{"compound": "Fm-3m LaSb(100) on I41/amd YPO4(110)", "method": "r2SCAN+rVV10", "shortest nearest-neighbor distance across the interface [Å]": 2.58, "interfacial dipole [eV]": 0.28}